Computed values

[DFT (r2SCAN)] BeBaAsH in No. 156: density = 4.98 g/cm³, cohesive energy = 3.59 eV/atom
[r2SCAN+rVV10] VLiO3 in No. 146: net moment = 0.00 μB/atom